Task: estimate the PBEsol result for the Ni$_{5}$PdPt$_{4}$ (110) surface (space group P4/mmm) (7.6-Å-thick slab).
Answer: magnetization M 0.49 μB/atom

Task: estimate the LDA result for the AgV$_{4}$Te$_{8}$ (001) surface (space group F-43m) (16.3-Å-thick slab).
Answer: magnetization M 0.46 μB/atom

Task: estimate the r2SCAN result for Ni$_{5}$CoV$_{2}$ (space group I4/mmm) (remark: doubtful).
Answer: magnetization M 0.15 μB/atom

Q: What does r2SCAN give for Al$_{5}$Cu$_{2}$CoRu (space group Imm2)?
A: The magnetization M is 0.21 μB/atom.

Q: What does PBEsol give for GaAlNi$_{12}$Fe$_{2}$ (space group I4/mmm)?
A: The magnetization M is 0.66 μB/atom.

Task: estimate the HISS result for GaFe$_{6}$ (space group R-3m).
Answer: magnetization M 2.41 μB/atom

Task: estimate the BLYP result for Sn$_{2}$V (space group P6$_{2}$22).
Answer: magnetization M 0.23 μB/atom

Q: What does PBEsol give for the Fe$_{2}$UCSi (100) surface (space group Cmcm) (7.3-Å-thick slab)?
A: The magnetization M is 0.22 μB/atom.

Task: estimate the PBEsol result for the V$_{3}$SrO$_{8}$ (100) surface (space group C2/m) (8.6-Å-thick slab).
Answer: magnetization M 0.08 μB/atom

Task: estimate the TM result for a (001)-cut slab of Ga$_{5}$NiIr$_{6}$ (film thickness ~13 Å, {110}-oriented with respect to the parent cubic axes).
Answer: magnetization M 0.13 μB/atom

Q: What does HSE06 give for Ni$_{3}$V$_{2}$ (space group Cmcm)?
A: The magnetization M is 0.69 μB/atom.

Q: What does HSE06 give for a sheet of V3CrSe8 (space group R-3m) (1 layer) (remark: doubtful: the cells may be in different spin or electronic states, so their differences needn't come from the stated change)?
A: The magnetization M is 0.46 μB/atom.